substrate-free Hf0.5Zr0.5O2 film with a thickness of 4 cation layers, cut parallel to the (010) plane of the polar Pca21 crystal, spontaneous polarization along c, Hf and Zr on alternating atomic planes, 2:1 F-for-O exchange, 2 O replaced per 27 Å² of each surface | r2SCAN+rVV10 (remark: not checked against measurements; the bare film is only metastable; it may have no barrier to the lower form; only metastable) | formation energy of the F-substituted slab from the clean slab and HF with loss of H2O, per O replaced by 2 F (negative if favourable) -2.608 eV | IP − IP_bare (each from the bulk valence band edge and averaged over both faces) 1.14 eV